Calculated properties

crystal; space group; case; functional; remark; result
Hf4Co7Ge6; Im-3m; -1.2% biaxial strain in the (110) plane; PBEsol; doubtful: the average over energy may be far from the value at the Fermi level itself, and can even change the other way; DOS near EF (about ±0.4 eV) 0.439 states/eV per atom
NbW3Se8; P-6m2, No. 187; -; r2SCAN+rVV10; -; volume 21.0 A^3/atom
CoNiI4; C2/m, No. 12; biaxial ε∥ = +3%, (100) plane; rev-vdW-DF2; -; volume 28.9 A^3/atom
Fe3PtNi2; P4/mmm, No. 123; -; PET-OMat-S (machine-learned potential); without LO-TO splitting; maximum zone-center phonon frequency (no LO-TO splitting) 266 cm⁻¹